Computed values

Task: estimate the RPBE on r2SCAN+rVV10 geometries result for a wurtzite Al0.67Sc0.33N(0001) capacitor with Ti(0001) electrodes under short-circuit boundary conditions (8 cation planes thick, ordered alloy with zigzag chains of the rarer cation, hcp Ti strained to fit the film, single domain) (remark: the same calculation in r2SCAN+rVV10 missed its lab check; an electrode reconstructed; an interface reacted; includes any change in the interface's bonding).
Answer: change in the electron barrier on polarization switching (pointing away from the electrode minus toward it) -0.22 eV

Q: What does TASK on r2SCAN+rVV10 geometries give for a short-circuited Ir(111)/Hf0.5Zr0.5O2(001)/Ir(111) capacitor with a polar Pca2_1 film (8 cation planes thick, ordered alloy, fcc Ir strained to fit the film, abrupt single-domain model, polarization counted from cubic fluorite) (remark: the same calculation in r2SCAN+rVV10 missed its lab check; the electrode is strained by up to 6.7%; includes any change in the interface's bonding)?
A: The change in the electron barrier on polarization switching (pointing away from the electrode minus toward it) is -0.15 eV.

Q: What does LDA on r2SCAN+rVV10 geometries give for a short-circuited Cu(111)/HfO2(001)/Cu(111) capacitor with a polar Pca2_1 film (8 cation planes thick, fcc Cu strained to fit the film, abrupt single-domain model, polarization counted from cubic fluorite) (remark: the same calculation in r2SCAN+rVV10 missed its lab check; the electrode is strained by up to 5.3%; includes any change in the interface's bonding)?
A: The change in the electron barrier on polarization switching (pointing away from the electrode minus toward it) is -0.19 eV.

Task: estimate the spin-polarized r2SCAN+rVV10 on geometries relaxed without spin result for a hexagonal wurtzite AlN(0001) slab between the Ti-terminated (111) surfaces of two TiN electrodes shorted together (16 cation planes thick, rock-salt TiN strained to fit the film, abrupt single-domain model) (remark: the same calculation in r2SCAN+rVV10 missed its lab check; sensitive to spin; includes any change in the interface's bonding).
Answer: change in the electron barrier on polarization switching (pointing away from the electrode minus toward it) -0.20 eV

Task: estimate the r2SCAN+rVV10 result for a wurtzite GaN(0001) film sandwiched between two Rh(111) electrodes under short-circuit boundary conditions (8 cation planes thick, fcc Rh strained to fit the film, abrupt single-domain model) (remark: this method missed its lab check; includes any change in the interface's bonding).
Answer: change in the electron barrier on polarization switching (pointing away from the electrode minus toward it) -0.17 eV, change in the electron barrier on polarization switching (pointing away from the electrode minus toward it, scaled to a thick film) -0.17 eV and effective screening length -0.006 Å

Q: What does RPBE on r2SCAN+rVV10 geometries give for a shorted capacitor of wurtzite AlN (0001) between NiO2-ended LaNiO3(001) electrodes (8 cation planes thick, cubic perovskite LaNiO3 strained to fit the film, single domain) (remark: the same calculation in r2SCAN+rVV10 missed its lab check; an electrode reconstructed; an interface reacted; sensitive to spin; includes any change in the interface's bonding)?
A: The change in the electron barrier on polarization switching (pointing away from the electrode minus toward it) is -0.15 eV.

Q: What does PBEsol on r2SCAN+rVV10 geometries give for the TiN/o-Hf0.5Zr0.5O2/TiN stack in short circuit ((001)-oriented Pca2_1 film, Ti-terminated (111) electrodes) (8 cation planes thick, ordered alloy, rock-salt TiN strained to fit the film, abrupt single-domain model, polarization counted from cubic fluorite, with 1/6 O removed for each outermost cation at its top interface, at the bottom electrode) (remark: the same calculation in r2SCAN+rVV10 missed its lab check; a band edge is near the Fermi level in r2SCAN+rVV10, so carriers may spill into the film; includes any change in the interface's bonding)?
A: The change in the electron barrier on polarization switching (pointing away from the electrode minus toward it) is 0.26 eV.

Task: estimate the LDA on r2SCAN+rVV10 geometries result for a short-circuited Ru(0001)/Hf0.5Zr0.5O2(111)/Ru(0001) capacitor with a polar Pca2_1 film (6 cation planes thick, ordered alloy, hcp Ru strained to fit the film, abrupt single-domain model, polarization counted from cubic fluorite, with Al in place of all the outermost cations and 1/2 O removed for each outermost cation at its top interface, at the bottom electrode) (remark: the same calculation in r2SCAN+rVV10 missed its lab check; includes any change in the interface's bonding).
Answer: change in the electron barrier on polarization switching (pointing away from the electrode minus toward it) -0.16 eV

Q: What does r2SCAN+rVV10 give for a wurtzite AlN(0001) slab between two IrAl(110) contacts held at equal potential (8 cation planes thick, CsCl-type IrAl strained to fit the film, abrupt single-domain model) (remark: this method missed its lab check; the electrode is strained by up to 5.8%; sensitive to the k-mesh; includes any change in the interface's bonding)?
A: The change in the electron barrier on polarization switching (pointing away from the electrode minus toward it) is -0.04 eV, the change in the electron barrier on polarization switching (pointing away from the electrode minus toward it, scaled to a thick film) is -0.04 eV and the effective screening length is -0.001 Å.

Task: estimate the LDA on r2SCAN+rVV10 geometries result for a shorted HfO2-based FeCAP (Pca21 phase, (111) orientation) with VN(111) electrodes terminated by vanadium (6 cation planes thick, rock-salt VN strained to fit the film, abrupt single-domain model, polarization counted from cubic fluorite) (remark: the same calculation in r2SCAN+rVV10 missed its lab check; the electrode is strained by up to 7.3%; an electrode reconstructed; includes any change in the interface's bonding).
Answer: change in the electron barrier on polarization switching (pointing away from the electrode minus toward it) -0.13 eV

Task: estimate the PBEsol on r2SCAN+rVV10 geometries result for a hexagonal wurtzite Zn0.67Mg0.33O(0001) slab between the Ti-terminated (111) surfaces of two TiN electrodes shorted together (8 cation planes thick, ordered alloy with zigzag chains of the rarer cation, rock-salt TiN strained to fit the film, single domain) (remark: the same calculation in r2SCAN+rVV10 missed its lab check; the electrode is strained by up to 6.1%; an interface reacted; carriers spilled into the film in r2SCAN+rVV10, so barriers and fields reflect a pinned band edge, not the interface; includes any change in the interface's bonding).
Answer: change in the electron barrier on polarization switching (pointing away from the electrode minus toward it) -1.24 eV

Task: estimate the PBEsol with a finer k-mesh on r2SCAN+rVV10 geometries result for a hexagonal wurtzite Al0.67Sc0.33N(0001) slab between the Ti-terminated (111) surfaces of two TiN electrodes shorted together (8 cation planes thick, ordered alloy with zigzag chains of the rarer cation, rock-salt TiN strained to fit the film, abrupt single-domain model, with 2/3 N added for each outermost cation at its top interface, at the bottom electrode) (remark: the same calculation in r2SCAN+rVV10 missed its lab check; the electrode is strained by up to 5.6%; an electrode reconstructed; includes any change in the interface's bonding).
Answer: change in the electron barrier on polarization switching (pointing away from the electrode minus toward it) -0.97 eV

Q: What does PBEsol with a finer k-mesh on r2SCAN+rVV10 geometries give for a shorted capacitor of wurtzite AlN (0001) between MoO2-ended SrMoO3(001) electrodes (8 cation planes thick, cubic perovskite SrMoO3 strained to fit the film, single domain) (remark: the same calculation in r2SCAN+rVV10 missed its lab check; an electrode reconstructed; an interface reacted; sensitive to spin; includes any change in the interface's bonding)?
A: The change in the electron barrier on polarization switching (pointing away from the electrode minus toward it) is 1.19 eV.

Task: estimate the r2SCAN+rVV10 result for a wurtzite AlN(0001) capacitor with B-terminated ZrB2(0001) electrodes under short-circuit boundary conditions (8 cation planes thick, AlB2-type ZrB2 strained to fit the film, abrupt single-domain model) (remark: this method missed its lab check; includes any change in the interface's bonding).
Answer: change in the electron barrier on polarization switching (pointing away from the electrode minus toward it) -1.40 eV, change in the electron barrier on polarization switching (pointing away from the electrode minus toward it, scaled to a thick film) -1.33 eV and effective screening length -0.044 Å

Q: What does RPBE on r2SCAN+rVV10 geometries give for tetragonal-phase (P4mm) PbTiO3(001) with MoO2-terminated SrMoO3(001) top and bottom contacts shorted together (17 cation planes thick, ending in PbO, cubic perovskite SrMoO3 strained to fit the film, abrupt single-domain model) (remark: the same calculation in r2SCAN+rVV10 missed its lab check; sensitive to the k-mesh; carriers spilled into the film in r2SCAN+rVV10, so barriers and fields reflect a pinned band edge, not the interface; includes any change in the interface's bonding)?
A: The change in the electron barrier on polarization switching (pointing away from the electrode minus toward it) is 0.86 eV.

Q: What does LDA on r2SCAN+rVV10 geometries give for a wurtzite AlN(0001) film sandwiched between two Al(111) electrodes under short-circuit boundary conditions (10 cation planes thick, fcc Al strained to fit the film, abrupt single-domain model) (remark: the same calculation in r2SCAN+rVV10 missed its lab check; an electrode reconstructed; includes any change in the interface's bonding)?
A: The change in the electron barrier on polarization switching (pointing away from the electrode minus toward it) is -0.06 eV.

Task: estimate the TASK on r2SCAN+rVV10 geometries result for a shorted capacitor of polar (Pca21) Hf0.5Zr0.5O2 (001) between Ta(110) electrodes (8 cation planes thick, ordered alloy, bcc Ta strained to fit the film, abrupt single-domain model, polarization counted from cubic fluorite) (remark: the same calculation in r2SCAN+rVV10 missed its lab check; includes any change in the interface's bonding).
Answer: change in the electron barrier on polarization switching (pointing away from the electrode minus toward it) -0.41 eV

Q: What does LDA on r2SCAN+rVV10 geometries give for a short-circuited Ru(0001)/HfO2(001)/Ru(0001) capacitor with a polar Pca2_1 film (8 cation planes thick, hcp Ru strained to fit the film, abrupt single-domain model, polarization counted from cubic fluorite) (remark: the same calculation in r2SCAN+rVV10 missed its lab check; the electrode is strained by up to 6.4%; includes any change in the interface's bonding)?
A: The change in the electron barrier on polarization switching (pointing away from the electrode minus toward it) is -0.18 eV.

Q: What does RPBE on r2SCAN+rVV10 geometries give for a shorted capacitor of wurtzite Al0.67Sc0.33N (0001) between Al(111) electrodes (12 cation planes thick, ordered alloy with zigzag chains of the rarer cation, fcc Al strained to fit the film, abrupt single-domain model) (remark: the same calculation in r2SCAN+rVV10 missed its lab check; an electrode reconstructed; includes any change in the interface's bonding)?
A: The change in the electron barrier on polarization switching (pointing away from the electrode minus toward it) is -0.18 eV.

Task: estimate the r2SCAN+rVV10 result for tetragonal-phase (P4mm) BaTiO3(001) with RuO2-terminated SrRuO3(001) top and bottom contacts shorted together (17 cation planes thick, ending in BaO, at -2% biaxial strain, cubic perovskite SrRuO3 strained to fit the film, abrupt single-domain model) (remark: this method missed its lab check; sensitive to spin; carriers spilled into the film in r2SCAN+rVV10, so barriers and fields reflect a pinned band edge, not the interface; includes any change in the interface's bonding).
Answer: change in the electron barrier on polarization switching (pointing away from the electrode minus toward it) 1.31 eV, change in the electron barrier on polarization switching (pointing away from the electrode minus toward it, scaled to a thick film) 1.78 eV and effective screening length 0.175 Å

Task: estimate the RPBE on r2SCAN+rVV10 geometries result for a wurtzite Al0.75Sc0.25N(0001) capacitor with B-terminated TiB2(0001) electrodes under short-circuit boundary conditions (8 cation planes thick, ordered alloy with zigzag chains of the rarer cation, AlB2-type TiB2 strained to fit the film, abrupt single-domain model) (remark: the same calculation in r2SCAN+rVV10 missed its lab check; the electrode is strained by up to 6.8%; includes any change in the interface's bonding).
Answer: change in the electron barrier on polarization switching (pointing away from the electrode minus toward it) -1.24 eV

Task: estimate the LDA on r2SCAN+rVV10 geometries result for a shorted capacitor of wurtzite Al0.75Y0.25N (0001) between Nb-ended NbN(111) electrodes (8 cation planes thick, ordered alloy with zigzag chains of the rarer cation, rock-salt NbN strained to fit the film, abrupt single-domain model) (remark: the same calculation in r2SCAN+rVV10 missed its lab check; the electrode is strained by up to 7.4%; an electrode reconstructed; includes any change in the interface's bonding).
Answer: change in the electron barrier on polarization switching (pointing away from the electrode minus toward it) -0.27 eV

Q: What does r2SCAN+rVV10 give for tetragonal-phase (P4mm) BaTiO3(001) with NiO2-terminated LaNiO3(001) top and bottom contacts shorted together (17 cation planes thick, ending in BaO, cubic perovskite LaNiO3 strained to fit the film, abrupt single-domain model) (remark: this method missed its lab check; sensitive to spin; a band edge is near the Fermi level in r2SCAN+rVV10, so carriers may spill into the film; includes any change in the interface's bonding)?
A: The change in the electron barrier on polarization switching (pointing away from the electrode minus toward it) is 0.76 eV, the change in the electron barrier on polarization switching (pointing away from the electrode minus toward it, scaled to a thick film) is 1.20 eV and the effective screening length is 0.154 Å.

Q: What does TASK on r2SCAN+rVV10 geometries give for a shorted capacitor of polar (Pca21) HfO2 (001) between Al(111) electrodes (8 cation planes thick, fcc Al strained to fit the film, abrupt single-domain model, polarization counted from cubic fluorite) (remark: the same calculation in r2SCAN+rVV10 missed its lab check; the electrode is strained by up to 7.3%; includes any change in the interface's bonding)?
A: The change in the electron barrier on polarization switching (pointing away from the electrode minus toward it) is -0.13 eV.